Simulation summary

At the HSE06 on r2SCAN geometries level, an O atom (bonded to 2 In and 2 Ga; 2.95 Å from the defect) at interstitial H (charge +1; as a hydroxyl; nearest metals Ga at 2.4 Å, Ga at 2.6 Å, Ga at 2.7 Å, In at 2.8 Å and In at 2.9 Å) in amorphous indium-gallium oxide (1:5 In:Ga) (remark: such values missed their lab check; a learned potential made the glass; the sign means little, as η is near 1) shows a ¹⁷O C_Q of 1.92 MHz.
According to LAK on r2SCAN geometries, an O atom (bonded to 2 In, 1 Ga and 1 Zn; 3.95 Å from the defect) at an O vacancy (charge 0; the missing O was bonded to 2 In and 1 Ga; nearest metals In at 1.6 Å, Ga at 1.7 Å, In at 2.2 Å, In at 3.1 Å and Zn at 3.5 Å) in amorphous oxide with a metal composition of In:Ga:Zn = 3:1:1 (remark: such values missed their lab check; a learned potential made the glass; the sign means little, as η is near 1) has a ¹⁷O C_Q of 1.92 MHz.
At the r²SCAN level, an O atom (bonded to 1 Ga and 2 Zn; to 2 Ga and 2 Zn without the defect; 3.14 Å from the defect) at interstitial H (charge -1; as a hydroxyl; nearest metals Zn at 2.4 Å, Zn at 2.5 Å, Zn at 2.6 Å, Zn at 2.6 Å and Ga at 3.2 Å) in amorphous gallium-zinc oxide (1:2 Ga:Zn) (remark: such values missed their lab check; a learned potential made the glass; metals trap two of the electrons, and in HSE06 such forms are almost never as stable as charge +1; includes a lasting rearrangement of the glass) shows a ¹⁷O C_Q of 4.57 MHz and an asymmetry parameter η of the electric field gradient tensor of 0.25.
According to HSE06 on r2SCAN geometries, an O atom (bonded to 2 Ga and 1 Zn; 2.92 Å from the defect) at an O vacancy holding one H (charge +1; as H on metal; the missing O was bonded to 3 Ga; nearest metals Ga at 1.7 Å, Ga at 2.7 Å, Ga at 2.8 Å, Ga at 3.1 Å and Ga at 3.4 Å) in amorphous gallium-zinc oxide (5:1 Ga:Zn) (remark: such values missed their lab check; a learned potential made the glass; the sign means little, as η is near 1) has a ¹⁷O C_Q of 5.65 MHz.
According to LAK on r2SCAN geometries, an O atom (neighbours Zn at 1.94 Å (which has 3 O), Zn at 2.03 Å (4 O), In at 2.19 Å (6 O), In at 2.28 Å (6 O); 2.77 Å from the defect) at an O vacancy holding one H (charge -1; as H on metal; the missing O was bonded to 4 Zn; nearest metals Zn at 1.8 Å, Zn at 1.8 Å, Zn at 2.0 Å, Zn at 2.1 Å and Zn at 2.9 Å) in amorphous indium-zinc oxide (1:2 In:Zn) (remark: such values missed their lab check; a learned potential made the glass; it may ionize in a larger cell; metals trap two of the electrons, and in HSE06 such forms are almost never as stable as charge +1) has a ¹⁷O C_Q of 2.38 MHz and an asymmetry parameter η of the electric field gradient tensor of 0.56.
According to r²SCAN, an O atom (bonded to 2 In and 1 Ga; 2.72 Å from the defect) at interstitial H (charge -1; as a hydroxyl; nearest metals Ga at 2.3 Å, In at 2.6 Å, In at 2.8 Å, Ga at 3.0 Å and In at 3.3 Å) in amorphous In-Ga oxide (In:Ga = 3:1) (remark: such values missed their lab check; a learned potential made the glass; the structure isn't a minimum in HSE06; it may ionize in a larger cell; metals trap two of the electrons, and in HSE06 such forms are almost never as stable as charge +1; includes a lasting rearrangement of the glass) has a ¹⁷O C_Q of 4.93 MHz and an asymmetry parameter η of the electric field gradient tensor of 0.16.
According to r²SCAN, an O atom (bonded to 3 Ga; 3.64 Å from the defect) at interstitial H (charge -1; as H on metal; nearest metals Ga at 1.6 Å, Ga at 2.8 Å, Ga at 2.9 Å, Ga at 3.0 Å and Ga at 3.2 Å) in non-crystalline Ga2O3 (remark: such values missed their lab check; a learned potential made the glass; usually not the lowest form at this charge) has a ¹⁷O C_Q of 6.23 MHz and an asymmetry parameter η of the electric field gradient tensor of 0.45.
At the r²SCAN level, an O atom (bonded to 2 Ga and 1 Zn; to 1 Ga and 2 Zn without the defect; 3.64 Å from the defect) at an O vacancy holding one H (charge +1; as H on metal; the missing O was bonded to 1 In, 1 Ga and 1 Zn; nearest metals Zn at 1.9 Å, In at 2.2 Å, In at 3.0 Å, Zn at 3.1 Å and Zn at 3.1 Å) in amorphous oxide with a metal composition of In:Ga:Zn = 2:1:3 (remark: such values missed their lab check; a learned potential made the glass; includes a lasting rearrangement of the glass) shows a ¹⁷O C_Q of 5.62 MHz and an asymmetry parameter η of the electric field gradient tensor of 0.67.
According to r²SCAN, an O atom (bonded to 3 Ga; 3.89 Å from the defect) at interstitial H (charge +1; as a hydroxyl; nearest metals Zn at 2.3 Å, Ga at 2.4 Å, Zn at 2.8 Å, Ga at 3.0 Å and Ga at 3.1 Å) in amorphous gallium-zinc oxide (2:1 Ga:Zn) (remark: such values missed their lab check; a learned potential made the glass) has a ¹⁷O C_Q of 6.62 MHz and an asymmetry parameter η of the electric field gradient tensor of 0.30.
According to r²SCAN, an O atom (bonded to 1 In and 2 Ga; 3.84 Å from the defect) at interstitial H (charge -1; as a hydroxyl; nearest metals Ga at 2.4 Å, In at 2.5 Å, In at 2.6 Å, Ga at 3.1 Å and In at 3.2 Å) in amorphous In-Ga oxide (In:Ga = 1:1) (remark: such values missed their lab check; a learned potential made the glass; metals trap two of the electrons, and in HSE06 such forms are almost never as stable as charge +1; includes a lasting rearrangement of the glass) has a ¹⁷O C_Q of 3.86 MHz and an asymmetry parameter η of the electric field gradient tensor of 0.29.
At the LAK on r2SCAN geometries level, an O atom (bonded to 1 Ga and 2 Zn; 3.78 Å from the defect) at an O vacancy (charge +2; the missing O was bonded to 3 Ga; nearest metals Ga at 1.8 Å, Ga at 2.2 Å, Ga at 2.5 Å, Zn at 2.9 Å and Zn at 3.8 Å) in amorphous gallium-zinc oxide (1:1 Ga:Zn) (remark: such values missed their lab check; a learned potential made the glass; includes a lasting rearrangement of the glass) shows a ¹⁷O C_Q of 5.43 MHz.
According to r²SCAN, an O atom (bonded to 2 In and 2 Ga; to 2 In and 1 Ga without the defect; 3.94 Å from the defect) at an O vacancy holding one H (charge -1; as H on metal; the missing O was bonded to 2 In and 1 Ga; nearest metals Ga at 1.8 Å, In at 2.0 Å, In at 2.4 Å, In at 3.4 Å and In at 3.5 Å) in amorphous indium-gallium oxide (2:1 In:Ga) (remark: such values missed their lab check; a learned potential made the glass; it may ionize in a larger cell; metals trap two of the electrons, and in HSE06 such forms are almost never as stable as charge +1; includes a lasting rearrangement of the glass) has a ¹⁷O C_Q of -1.84 MHz and an asymmetry parameter η of the electric field gradient tensor of 0.60.